Computed values

* GeO₈Zr₃ (I-42m), Re at the Ge position, site fraction 1/4: LDA net spin moment of the cell 1 μB
* elpasolite-type K2LiFeF6 (Fm-3m), Cl substituting for F, 1 in 24: r2SCAN-L net spin moment of the cell 20 μB, largest spin moment on one atom 4.135 μB
* GaMg₁₄Mn (P-6m2), neutral Mn-on-Mg antisite defect (next to 12 Mg), simulation box of 48 atoms: HSE12 net spin moment of the cell 18.06 μB, largest spin moment on one atom 4.709 μB
* F₂NP (Cmc2₁), Sn at the P position, site fraction 1/8: r2SCAN+D3(BJ) net spin moment of the cell 1 μB, largest spin moment on one atom 0.551 μB
* Ga₅In₃P₈ (Cm), Si at the Ga position (site 2 of 5), site fraction 1/15: AM05 (remark: doubtful: the moment doesn't fit the electron count, so bands are partly filled on this k-mesh) net spin moment of the cell 0.509 μB, largest spin moment on one atom 0.076 μB
* Mg₂TiO₄ (dimagnesium titanate) (Pbam), neutral Ti vacancy, simulation box of 28 atoms: r2SCAN net spin moment of the cell 4 μB
* CK (I4₁/acd), P at the C position, site fraction 1/16: PBEsol net spin moment of the cell 1 μB, largest spin moment on one atom 0.210 μB
* MgTl2ZnF6 (Fm-3m), Cu substituting for Zn, 1 in 4: r2SCAN net spin moment of the cell 1 μB, largest spin moment on one atom 0.804 μB